DFT results

When the (11-20) surface of MgCrF6 (P312) (4.8 Å film) is calculated with HSE, the net magnetization is 0.25 μ_B/atom.
When UAu2Al2(110) surface (Cmme, no. 67) (t_film = 4.3 Å) is calculated with PBEsol+SOC (remark: not the ground state), the net magnetization is 0.53 μ_B/atom.
When V2Pd2AgAu (C2, no. 5) is calculated with mBEEF, the net magnetization is 0.63 μ_B/atom.
We ran HSE on ZrVSe4(100) surface (P21, no. 4) (t_film = 11.1 Å) and found that its net magnetization is 0.18 μ_B/atom.
When Cr2AgS4(001) surface (C2/m, no. 12) (t_film = 15.8 Å) is calculated with r²SCAN, the net magnetization is 0.71 μ_B/atom.
When MnCo10Ni (Pmm2, no. 25) is calculated with GGA-PBEsol (remark: doubtful), the net magnetization is 1.13 μ_B/atom.
We ran PBEsol+SOC on a (001) film of Ba2CoN2 (about 13 Å thick, orientation given in the ordered crystal's axes, with phosphorus in place of the outermost nitrogen) and found that its net magnetization is 0.36 μ_B/atom.
When RaRhF6(11-20) surface (R-3m, no. 166) (t_film = 3.8 Å) is calculated with HSE, the net magnetization is 0.12 μ_B/atom.
Experimentally, Fe3PtN (Pm-3m) has a saturation moment per atom of 1.55 μB. When antiperovskite Fe3PtN is calculated with TM, the net magnetization is 1.65 μ_B/atom.
When MnCuGa (P-62m) is calculated with mBEEF, the net magnetization is 1.25 μ_B/atom.
When Ba3CaSr2Fe2O12 (P-4, no. 81) is calculated with MS-PBEl (remark: doubtful), the net magnetization is 0.40 μ_B/atom.
We ran r²SCAN on Ti6WO12 (R-3, no. 148) (remark: doubtful) and found that its net magnetization is 0.32 μ_B/atom.
When Mo3FeS4 (P-1, no. 2) is calculated with HSE, the net magnetization is 0.50 μ_B/atom.
We ran r²SCAN on the (110) surface of CrFeSb4 (P2/m) (11.1 Å film) and found that its net magnetization is 0.94 μ_B/atom.
When Hf3TiCr2Ir2 (I4mm) is calculated with optPBE-vdW, the net magnetization is 0.19 μ_B/atom.
We ran HSE on Mg3HfMn2N6 (C2/m, no. 12) (remark: not the ground state) and found that its net magnetization is 0.50 μ_B/atom.
We ran PBEsol+SOC on SmAgPb (P63mc, no. 186) and found that its net magnetization is 1.89 μ_B/atom.
When FeCoNi6 (Cmcm, no. 63) is calculated with GGA-PBEsol, the net magnetization is 1.04 μ_B/atom.
We ran r²SCAN on the (10-10) surface of Ru3Co2 (P-3m1) (6.8 Å film) and found that its net magnetization is 0.89 μ_B/atom.
We ran r2SCAN+rVV10 on RbNiBr3(10-10) surface (P63/mmc, no. 194) (t_film = 6.3 Å) (remark: not the ground state) and found that its net magnetization is 0.40 μ_B/atom.
When Sc5RhIn4 (P4/mmm, no. 123) is calculated with MGGAC (remark: doubtful), the net magnetization is 0.00 μ_B/atom.
We ran r²SCAN on Y4Ni2Si3Ge (Cm) and found that its net magnetization is 0.11 μ_B/atom.
When Ti6CoCu5(001) surface (C2/m, no. 12) (t_film = 6.3 Å) is calculated with r²SCAN, the net magnetization is 0.66 μ_B/atom.
We ran GGA-PBEsol on a (11-20) film of CsReCl6 (about 14 Å thick, orientation given in the ordered crystal's axes, with iodine in place of the outermost chlorine) and found that its net magnetization is 0.25 μ_B/atom.